Simulation summary

NiCo [R-3m, no. 166]
functional: PBEsol
mass density: 9.427 g/cm3
avg. NN distance r_NN: 2.440 Å
length of lattice vector a: 2.440 Å
lattice constant c: 12.05 Å
min. NN distance for Ni: 2.440 Å

ordered KTa0.5Nb0.5O3 [R3m, no. 160]
functional: r²SCAN
mass density: 5.792 g/cm3
avg. NN distance r_NN: 2.091 Å
length of lattice vector a: 5.660 Å
lattice constant c: 13.89 Å
mean distance between the potassium site and the 6 closest atoms: 2.802 Å

CuNdO3 [Pm-3m, no. 221]
functional: PBEsol
mass density: 7.913 g/cm3
avg. NN distance r_NN: 2.042 Å
length of lattice vector a: 3.772 Å
mean distance between the neodymium site and the 12 closest atoms: 2.667 Å

PtPdTm2P2 [P-4m2, no. 115]
functional: PBEsol
mass density: 9.902 g/cm3
avg. NN distance r_NN: 2.654 Å
length of lattice vector a: 4.366 Å
lattice constant c: 6.169 Å
mean distance between the phosphorus site and the 4 closest atoms: 2.673 Å